Calculated properties

crystal  symmetry  case  theory  unrelaxed defect formation energy [eV]
La5Ru2  C2/c, #15  neutral Ru vacancy (V_Ru), ruthenium chemical potential at its upper limit  r2SCAN  1.46